Computed values

formula; symmetry; system; theory; remark; result
CaInLiS3; No. 12; -; GAM; doubtful: it includes the strain energy of another functional's geometry; formation energy per atom -1.0 eV/atom
InAs; P4/nmm; -; MS-PBEl; -; average electron speed at the Fermi level 4.499 10⁵ m/s
Ca2TaO3; No. 12; on the lattice of Ca2VO3; HSEsol; doubtful: a missing or small moment may come from starting with too little spin, or none; density of states within about 0.4 eV of the Fermi energy 0.222 states/eV per atom
Lu3ScS3O4; No. 38; -; optB86b-vdW; -; electron effective mass 0.32 mₑ